DFT results

When ZnB2S4 [I-4] is calculated with HSE06 with spin-orbit coupling, the E_g,dir − E_g (HSE06+SOC) is 0.00 eV and the HSE06 band gap reduction due to spin-orbit coupling is 0.01 eV.
When Y4Ge2BrCl3 [Pm] is calculated with HSE06 with spin-orbit coupling, the E_g,dir − E_g (HSE06+SOC) is 0.03 eV and the HSE06 band gap reduction due to spin-orbit coupling is 0.05 eV.